Computed values

- Pd4Au [#139]: EAM (force field) V/N 15.2 Å³ per atom
- CdNa2GeO4 [#82]: DFT-PBEsol Debye temperature from elastic constants 309.4 K
- MoNbSe4 [#38]: GAM (remark: doubtful: it includes the strain energy of another functional's geometry) energy relative to the Pmmn ordering -0.562 meV per atom
- BaSrCo2O6 [P-6m2]: DFT-r2SCAN formation energy -2.06 eV/atom
- Mo5Ti3 [#229], lattice parameters set to V3Mo5 values: DFT-r2SCAN DOS near E_F (about ±0.2 eV) 1.165 states/eV per atom, Voigt–Reuss–Hill shear modulus 26.45 GPa, VRH-averaged elastic modulus E 76.72 GPa, C11 348.1 GPa, C12 211.2 GPa, C44 12.22 GPa
- SnAu3Pt4 [#139], lattice parameters set to Pt4Cu3Sn values: SG4 DOS near E_F (about ±0.2 eV) 0.329 states/eV per atom
- cobalt phosphoselenide [#14]: DFT-PBEsol formation energy -0.56 eV/atom
- LiFeI4 [P2/m]: r2SCAN+rVV10 largest local magnetic moment (spin contribution) 3.791 μ_B
- Y2MgAl [P4/mmm]: PET-OMat-S (machine-learned potential) V/N 25.3 Å³ per atom
- HgZnCd4Te6 [#1]: DFT-HSE06 theoretical lowest direct bandgap 1.293 eV
- FeCoB2 [Amm2]: SevenNet-0 (machine-learned potential) V/N 7.9 Å³ per atom
- Cu3Au-type Cu3Pd: vdW-DF2 DOS near E_F (about ±0.2 eV) 0.370 states/eV per atom, average v_F 7.274 10⁵ m/s
- C8H6N2S6 [#14], P = 0.5 GPa: rVV10 average electron effective mass 0.56 m_e
- TiSn4SSe9 [#156]: r2SCAN+rVV10 (remark: without LO-TO splitting) highest-frequency Γ mode without LO–TO splitting 295 cm⁻¹
- PdIr3 [#59]: DFT-r2SCAN Debye temperature from elastic constants 320.1 K
- Mg6Hg2S7Se [#156]: DFT-PBEsol directional harmonic mean hole mass ⟨1/m_h*⟩⁻¹ 0.460 m_e
- Li2TlGaSe4 [Aem2]: DFT-HSE06 (remark: doubtful: it includes the strain energy of another functional's geometry) energy relative to the I-4 ordering 33.58 meV per atom
- Co3Pt2PdNi6 [Pmm2]: DFT-PBEsol formation energy -0.01 eV/atom
- AlNi5Mn [#123]: HSE12 (remark: not the ground state; doubtful: it relaxed to a cell whose proportions differ from the given one's by over 8%) magnetic moment 0.32 μ_B/atom
- Cu6Ge [#166], lattice parameters set to Cu6Sn values: SG4 DOS near E_F (about ±0.2 eV) 0.302 states/eV per atom
- Cu2ErLaSi2 [#164]: DFT-PBEsol V/N 19.1 Å³ per atom
- Zn2Pt5Nb [#139], under biaxial strain of -3% in the (001) plane, other dimensions fixed: DFT-r2SCAN mean nearest-neighbor separation 2.646 Å, shortest Zn–X distance (X in the first shell) 2.621 Å, largest Zn–ligand distance in the first coordination shell 2.722 Å
- SnAl3IrY3Ge [#174], +1.5% strain along [11-20], no Poisson relaxation: DFT-r2SCAN DOS near E_F (about ±0.2 eV) 0.254 states/eV per atom, elastic strain energy 2.083 meV per atom, uniaxial stress (+ tensile, − compressive) 2.142 GPa
- ScGaIn4N6 [#143]: DFT-r2SCAN directional harmonic mean hole mass ⟨1/m_h*⟩⁻¹ 0.504 m_e